Calculated properties

β-Ga2O3 (C2/m) with Ti on 4.17% of the Ga sites (1.6×10²¹ cm⁻³), periodic array of neutral dopants, site beside 6 O, at the undoped r2SCAN lattice, site symmetry m, no spin-orbit coupling
functional: r²SCAN
remark: not checked against measurements; dopant states pin the Fermi level, so the carrier count is an estimate
mean energy of the lowest majority-spin Ti d level in the conduction band (above the valence band edge): 3.33 eV
bottom of the lowest majority-spin Ti d level in the conduction band (above the valence band edge): 3.28 eV
top of the lowest majority-spin Ti d level in the conduction band (above the valence band edge): 3.36 eV
lowest majority-spin Ti d-level occupancy in the CB: 90 %
share on Ti of the lowest majority-spin Ti d level in the conduction band: 87 %

InGaZnO4 (R3m) with Ti on 25% of the Zn sites (3.1×10²¹ cm⁻³), crystal with Ga and Zn in separate layers, periodic array of neutral dopants, at the undoped r2SCAN lattice, no spin-orbit coupling
functional: LAK on r2SCAN geometries
remark: not checked against measurements; dopant states pin the Fermi level, so the carrier count is an estimate; the valence band edge is ill-defined
mean energy of the lowest majority-spin Ti d level in the conduction band (above the valence band edge): 3.77 eV
bottom of the lowest majority-spin Ti d level in the conduction band (above the valence band edge): 3.60 eV
top of the lowest majority-spin Ti d level in the conduction band (above the valence band edge): 3.93 eV
lowest majority-spin Ti d-level occupancy in the CB: 55 %
share on Ti of the lowest majority-spin Ti d level in the conduction band: 83 %